r²SCAN predicts that an additional H atom in a-Ti47N33O20 (in one simulation cell, at the energetically most favorable site, 2.00, 2.00, 2.02 and 2.40 Å from neighboring Ti atoms) (remark: a learned potential made the glass) has a wavenumber of the lowest of three localised hydrogen modes in a rigid host of 755 cm^-1, a second-highest of the three vibrational frequencies of H in the frozen host of 958 cm^-1 and a highest of the three local vibrational mode (LVM) frequencies of H in the frozen host of 1205 cm^-1.
rev-vdW-DF2 gives subsurface interstitial H under the Mo(100) surface (1.3 H atoms/nm², most stable site up to 2.15 Å deep) a wavenumber ν̃ of the lowest of three localised hydrogen vibrations in a static lattice of 735 cm^-1, a H vibrational frequency (second highest of three modes, frozen lattice) of 1356 cm^-1 and a largest of the three hydrogen vibration frequencies in the rigid-lattice approximation of 1646 cm^-1.
rev-vdW-DF2 gives an interstitial H atom just below the stepped (10-15) surface of ruthenium (least strongly bound atom of the H adlayer (9.9 nm⁻², 10 per cell), lowest-energy site at a depth of up to 2.15 Å, other adatoms remaining on the surface) a wavenumber ν̃ of the lowest of three localised hydrogen vibrations in a static lattice of 786 cm^-1, a H vibrational frequency (second highest of three modes, frozen lattice) of 867 cm^-1 and a largest of the three hydrogen vibration frequencies in the rigid-lattice approximation of 1002 cm^-1.
rev-vdW-DF2 predicts that the H/Pd(111) penetration TS (adsorbed hydrogen at 10.1 atoms per nm² (6 per cell), only the most loosely bound atom going subsurface, between its most favorable sites on the surface and at most 2.15 Å below it) has a lower transverse-mode frequency of hydrogen in the rigid-lattice approximation of 1425 cm^-1 and a larger of the two hydrogen normal-mode frequencies transverse to the reaction path with the host immobilized of 1436 cm^-1.
rev-vdW-DF2 predicts that an interstitial H atom just below the stepped (211) surface of rhodium (least strongly bound atom of the H adlayer (15.5 nm⁻², 11 per cell), lowest-energy site at a depth of up to 2.15 Å, other adatoms remaining on the surface) has a wavenumber ν̃ of the lowest of three localised hydrogen vibrations in a static lattice of 608 cm^-1, a H vibrational frequency (second highest of three modes, frozen lattice) of 646 cm^-1 and a largest of the three hydrogen vibration frequencies in the rigid-lattice approximation of 718 cm^-1.
rev-vdW-DF2 gives the transition state for diffusion of H into the Mo/Si-terminated tetragonal MoSi2(110) surface (1.9 H/nm², most stable surface site ↔ most stable subsurface site within the top 2.15 Å) a lower transverse-mode frequency of hydrogen in the rigid-lattice approximation of 928 cm^-1 and a larger of the two hydrogen normal-mode frequencies transverse to the reaction path with the host immobilized of 1939 cm^-1.